Simulation summary

Formula & Space group & Functional & Modulus of elasticity [GPa] \\
\hline
CsIn$_2$Sb$_2$ & Immm & r2SCAN+rVV10 & 21 \\
Li$_2$Cd$_3$GeTe$_3$Se$_2$S & P1 & r2SCAN+rVV10 & 42 \\
YCBr & C2/m & r2SCAN+D4 & 41 \\
KGaAl$_2$SnP$_4$ & P6$_3$mc & r2SCAN+rVV10 & 97 \\
Ti5B4C3 & P-3m1 & r²SCAN & 529 \\